Computed values

[LDA on r2SCAN+rVV10 geometries] a free-standing (001) film of 8 cation layers cut from monoclinic (P21/c) Hf0.5Zr0.5O2, Hf and Zr in alternate planes, with 2 H2O taken up on each face per 27 Å² cell (remark: not checked against measurements; sensitive to the arrangement of H): absolute vacuum-level difference between the two surfaces = 0.28 eV
[r2SCAN on r2SCAN+rVV10 geometries] substrate-free HfO2 film 5 cation layers thick, cut parallel to the (101) plane of the tetragonal P42/nmc crystal, Miller indices referred to a 3.6 × 3.6 × 5.2 Å cell, 6 H2O adsorbed per 45 Å² surface cell on each side (remark: not checked against measurements; some molecules are loosely bound and turn easily; sensitive to the arrangement of H): absolute vacuum-level difference between the two surfaces = 0.01 eV